Task: estimate the r2SCAN meta-GGA result for Cr3NiSb4 [P-3m1].
Answer: resistivity times mean free path along worst axis 46.6 ×10⁻¹⁶ Ω m² and spin polarisation of current 33 %

Q: What does r²SCAN+rVV10 give for KEuGeS4 [P21]?
A: The unscreened plasma energy of free electrons is 0.63 eV, the least unscreened plasma energy over polarisations is 0.27 eV, the lowest plasmon is 15.61 eV, the sunlight absorbed by an opaque piece is 85 %, the daylight through a 10 nm film is 92 % and the width of hyperbolic range is 0.00 eV.

Task: estimate the r²SCAN+rVV10 result for Sr2BiAs2 [P4/mbm].
Answer: shear modulus 24.4 GPa, Young's modulus 62.8 GPa, Poisson ratio 0.29, density 6.25 g/cm³, hydrostatic bulk modulus 48.7 GPa and universal anisotropy index 0.44

Q: What does r²SCAN+U give for CsCoF3 [C2/m]?
A: The bulk modulus is 48 GPa.